compound & functional & result \\
\hline
bimolecular gas-phase exchange TiF4 + BBr3 → TiBrF3 + BBr2F & ωB97X-D3(BJ) & Ti-F distance (reacting bond in the first reactant) 1.74 Å; Ti-F Mayer bond order (reacting bond in the first reactant) 0.98; Hirshfeld charge on the Ti in the first reactant 0.84 e; B-Br distance (reacting bond in the second reactant) 1.89 Å; B-Br Mayer bond order (reacting bond in the second reactant) 1.38; Hirshfeld charge on the B in the second reactant 0.09 e \\
TiCl3F + HCl → TiCl4 + HF (gas-phase protonolysis) & ωB97X-D3(BJ) & Ti-F distance (reacting bond in the first reactant) 1.73 Å; Ti-F Mayer bond order (reacting bond in the first reactant) 1.03; Hirshfeld charge on the Ti in the first reactant 0.52 e; H-Cl distance (reacting bond in the second reactant) 1.28 Å; H-Cl Mayer bond order (reacting bond in the second reactant) 0.99 \\